Task: estimate the r²SCAN+rVV10 result for the reaction C5H7O2* + H2 → Hacac + H* at a full inhibitor layer of acetylacetone (enol) (bound by Hacac → C5H7O2* + ½ H2; 2.7 per nm²) on Co (0001), bare (supercell area of 1.47 nm²).
Answer: lower bound on the transition state's imaginary frequency 1371 cm-1 and zero-point correction to the transition-state energy (relative to the separated reactants) 0.04 eV

Q: What does r²SCAN+rVV10 give for the reaction C2H5O* + H2O → EtOH + OH* at a full inhibitor layer of ethanol (bound by EtOH + OH* → C2H5O* + H2O; 3.4 per nm²) on amorphous MoO3 slab with a surface OH density of 4.1 per nm², modeling the native oxide on molybdenum (supercell area of 1.46 nm²) (remark: one patch of a glass that a learned potential made)?
A: The lower bound on the transition state's imaginary frequency is 197 cm-1 and the zero-point correction to the transition-state energy (relative to the separated reactants) is 0.02 eV.

Task: estimate the r²SCAN+rVV10 result for the reaction Si-H* + HfCp(NMe2)3 → Si-Hf(C5H5)(NMe2)2* + HNMe2 (HfCp(NMe2)3 = (cyclopentadienyl)tris(dimethylamido)hafnium) on Si(110):H with one Si–H bond per top-layer atom (supercell area of 1.25 nm²).
Answer: lower bound on the transition state's imaginary frequency 994 cm-1 and zero-point correction to the transition-state energy (relative to the separated reactants) 0.02 eV

Task: estimate the r²SCAN+rVV10 result for the reaction O-H* + SiHCl3 → O-SiCl3* + H2 on amorphous Al2O3 with 7.2 OH per nm² (1.11 nm² cell) (remark: one patch of a glass that a learned potential made; other bonds change too; the slab has a lower form).
Answer: lower bound on the transition state's imaginary frequency 515 cm-1

Task: estimate the r²SCAN+rVV10 result for the reaction WF6 → WF5* + F* on W (110), bare (supercell area of 1.13 nm²).
Answer: lower bound on the transition state's imaginary frequency 19 cm-1 and zero-point correction to the transition-state energy (relative to the separated reactants) 0.01 eV

Task: estimate the r²SCAN+rVV10 result for the reaction C6H5S* + H2O → PhSH + OH* at a full inhibitor layer of benzenethiol (bound by PhSH → C6H5S* + ½ H2; 1.9 per nm²) on Ru (0001), bare (supercell area of 1.57 nm²).
Answer: lower bound on the transition state's imaginary frequency 110 cm-1 and zero-point correction to the transition-state energy (relative to the separated reactants) 0.01 eV

Q: What does r²SCAN+rVV10 give for the reaction Ru(dmpd)2 → Ru(dmpd)* + dmpd* (Ru(dmpd)2 = bis(2,4-dimethylpentadienyl)ruthenium) on Pt (111), bare (supercell area of 1.07 nm²) (remark: an unconfirmed saddle; its electronic state is in doubt)?
A: The lower bound on the transition state's imaginary frequency is 57 cm-1.

Q: What does r²SCAN+rVV10 give for the reaction Cl* + Hf(NEtMe)4 → NEtMe* + HfCl(NEtMe)3 (Hf(NEtMe)4 = tetrakis(ethylmethylamido)hafnium) on α-cristobalite SiO2(101) slab terminated with chlorine at 4.9 atoms/nm² (supercell area of 1.63 nm²)?
A: The lower bound on the transition state's imaginary frequency is 90 cm-1 and the zero-point correction to the transition-state energy (relative to the separated reactants) is 0.09 eV.

Q: What does r²SCAN+rVV10 give for the reaction Mo(CO)6 → Mo(CO)5* + CO* on clean TiN(100) (supercell area of 1.16 nm²) (remark: an unconfirmed saddle)?
A: The lower bound on the transition state's imaginary frequency is 164 cm-1 and the zero-point correction to the transition-state energy (relative to the separated reactants) is -0.05 eV.

Task: estimate the r²SCAN+rVV10 result for the reaction Ru(C6H6)(chd·H)* + H2 → Ru(chd·H)(H2)* + C6H6 (with the co-reactant's H-H bond parted) on amorphous WO3 with 4.1 OH per nm² (a model of tungsten's native oxide), carrying the product of O-H* + Ru(C6H6)(chd) → O-Ru(C6H6)(chd·H)* (supercell area of 1.46 nm²) (remark: an unconfirmed saddle; one patch of a glass that a learned potential made).
Answer: lower bound on the transition state's imaginary frequency 38 cm-1

Task: estimate the r²SCAN+rVV10 result for the reaction N-H* + Al(iBu)3 → N-Al(iBu)2* + isobutane (Al(iBu)3 = triisobutylaluminium) on amorphous Si3N4 with 4.3 NH2 and 4.3 NH per nm² (2.33 nm² cell) (remark: one patch of a glass that a learned potential made; the slab has a lower form).
Answer: lower bound on the transition state's imaginary frequency 932 cm-1 and zero-point correction to the transition-state energy (relative to the separated reactants) 0.02 eV

Task: estimate the r²SCAN+rVV10 result for the reaction O-H* + hexyne → O-(hexyne·H)* (with one of the surface's O pulled off it and onto the C; hexyne = 3-hexyne) on Cu2O(100) with 5.6 bridging OH per nm² (a model of copper's native oxide) (1.43 nm² cell).
Answer: lower bound on the transition state's imaginary frequency 105 cm-1 and zero-point correction to the transition-state energy (relative to the separated reactants) -0.03 eV

Q: What does r²SCAN+rVV10 give for the reaction Ge-H* + MoCl5 → Ge-MoCl4* + HCl on Si0.5Ge0.5(100), with OH on each dimer's Si and H on its Ge, on alternate sides of the row (1.22 nm² cell) (remark: an unconfirmed saddle; one random arrangement of the alloy)?
A: The lower bound on the transition state's imaginary frequency is 111 cm-1.